{"formula": "RuIrCu4Al6", "sg": "No. 10", "xc": "SevenNet-0 (machine-learned potential)", "lowest Γ-point phonon frequency excluding acoustic modes (imaginary reported as negative) [1/cm]": -71.85}
{"formula": "alpha-Si3N4", "case": "uniaxial strain ∥ [0001]: +1.6%", "xc": "GGA-PBEsol", "harmonic mean of the directional hole effective masses [mₑ]": 1.477, "strain energy [meV per atom]": 3.095, "axial stress under uniaxial loading (tensile positive) [GPa]": 5.984}
{"formula": "ordered KCl0.8I0.2", "sg": "No. 166", "case": "pressurized to 2 GPa", "xc": "GGA-PBEsol", "static εr": 4.6}
{"formula": "Mg3Cd4SeTe6", "sg": "Cm", "case": "+2% biaxial strain in the (001) plane, other dimensions held", "xc": "GGA-PBEsol", "remark": "doubtful", "strain energy [meV per atom]": 6.526}